DFT results

crystal & symmetry & method & lattice constant a [Å] & lattice constant b [Å] & lattice constant c [Å] \\
\hline
Y₆ScGaN₈ & C2/m & r2SCAN & 22.03 & 3.369 & 5.906 \\